We ran PBE+D3(BJ) on ordered Sc2Se1.5Te1.5 (space group No. 10) and found that its ⟨d⟩ from the Sc site to its 6 NNs is 2.813 Å.